Simulation summary

Zn2SeS (space group P-4m2, no. 115), 2/2 superlattice by TM => effective mass of electrons 0.14 m₀
Rb2HfF4Br2 (space group C2/m, no. 12) by WC => effective mass of electrons 3.38 m₀
SrCaMo2O8 (space group I-4, no. 82), 1/1 superlattice by r2SCAN => effective mass of electrons 2.75 m₀
Sc2AlGaN4 (space group Pm, no. 6), 2/2 superlattice by r2SCAN => effective mass of electrons 0.34 m₀
Na2RhSbSe4 (space group P2_1/m, no. 11), 2/2 superlattice by r2SCAN (remark: doubtful) => effective mass of electrons 0.62 m₀
HfTiGe2O8 (space group I-4, no. 82), 1/1 superlattice by WC (remark: doubtful) => effective mass of electrons 5.93 m₀
wurtzite MgS (space group P63mc) by HSE06 => effective mass of electrons 0.27 m₀
hexagonal GaP by r2SCAN-L => effective mass of electrons 0.20 m₀; vs lab value: GaP (F-43m): electron mass = 0.25 m_e (n-type, cyclotron mass, B along [100], pulsed-field cyclotron resonance)
CaPbTl2Se2Br2 (space group R3m, no. 160), 1/1 superlattice by MVS => effective mass of electrons 0.51 m₀
Sr2CuBi (space group Fm-3m) by mBJ (remark: doubtful: the gap is so narrow that the bands may be inverted) => effective mass of electrons 0.16 m₀
LiCaCl3 (space group R3c) by r2SCAN (remark: doubtful) => effective mass of electrons 1.64 m₀
IrSnSe (space group P2_1/c, no. 14) by r2SCAN => effective mass of electrons 2.06 m₀
SiGeO4 (space group P2221), 2 + 2 superlattice by LAK => effective mass of electrons 0.53 m₀
CsRbCu2SSe (space group Cm, no. 8), 2/2 superlattice by PBEsol => effective mass of electrons 0.35 m₀
Cu2C2N2SeS (space group P3m1, no. 156), 1/1 superlattice by PBEsol => effective mass of electrons 0.47 m₀
CuBSeS (space group I2_12_12_1, no. 24), 1/1 superlattice by PBEsol (remark: doubtful) => effective mass of electrons 0.43 m₀
K2ZrTiO6 (space group P2/m, no. 10), 2/2 superlattice by HSE06 => effective mass of electrons 1.64 m₀
AgAlS2 (space group P3m1) by HSE06 => effective mass of electrons 0.22 m₀
Cs6TeSe5 (space group P31m, no. 157) by PBEsol (remark: doubtful) => effective mass of electrons 0.30 m₀
RbKBa2P2 (space group P-4m2), 1 + 1 superlattice by r2SCAN => effective mass of electrons 0.28 m₀
Ca2SiGeO6 (space group Fm-3m, no. 225), 1/1 superlattice by LDA => effective mass of electrons 0.34 m₀
ZnSe (space group P4_2/mnm, no. 136) by PBEsol => effective mass of electrons 0.11 m₀; vs lab value: ZnSe (F-43m): electron mass = 0.16 m_e (zone-centre band edge, estimated for 0 K)
Na2GeO3 (space group Cmc2_1, no. 36) by LDA => effective mass of electrons 0.41 m₀
sphalerite (ZnS) by LDA => effective mass of electrons 0.15 m₀; vs lab value: electron mass = 0.34 m_e (zincblende, average mass at zone centre)